First-principles data

HISS gives an isolated sheet of CrPS3Te an electron affinity of 4.61 eV.

SevenNet-l3i5 (machine-learned potential) gives YRu4P12 in Im-3 a volume of 15.5 Å³/atom.

HSEsol gives Ti replacing vanadium (Ti_V) in V2NbMoS8 in Imm2 (sublattice concentration 1/4) a net spin moment of the cell of 3.002 μB and a largest spin moment on one atom of 1.079 μB.

MACE-MPA-0 (machine-learned potential) gives CaLa3In8 in R3m a volume of 27.6 Å³/atom.

r2SCAN meta-GGA predicts that the (001) surface of NbW in P4/nmm (6.5 Å film) has a mean distance to the nearest neighbour of 2.707 Å, a distance between the film's outermost nuclei of 4.585 Å and a shortest distance between two atoms of 2.707 Å.

PET-OMat-S (machine-learned potential) gives a neutral Au vacancy (site 2 of 5) in MnAu12Ag3 in P4/mmm (32-atom cell, from the pure elements) a defect formation energy of 0.59 eV.

PBEsol+U gives F replacing O (F_O) (site 1 of 3) in Li3MnO4 in Pmn21 (F doping level: 12.5%) a net spin moment of the cell of 5 μB and a largest spin moment on one atom of 3.058 μB.

r2SCAN meta-GGA gives Se replacing O (Se_O) in CaCu3Sn4O12 in Im-3 (sublattice concentration 1/24) a lattice constant a of 7.765 Å, a mean distance from the doped site to its 3 nearest neighbours of 2.348 Å and a change in volume per atom of 3.962 %.

DFT (PBEsol) predicts that CdScBi in P4/nmm has a density of states within about 0.4 eV of the Fermi level of 0.572 states/eV per atom.

OFR2 gives the In3Ga2Sn2 (110) surface in C2/m (slab thickness = 9.1 Å) a calculated band gap of 0.00 eV.

vdW-DF2 gives As replacing Te (As_Te) (site 1 of 2) in NbW3Se6Te2 in P3m1 (sublattice concentration 1/6) a density of states within about 0.4 eV of the Fermi level of 0.428 states/eV per atom.

PET-OMAD-S (machine-learned potential) predicts that Ba4CaAg in P4/mmm has a volume of 46.4 Å³/atom.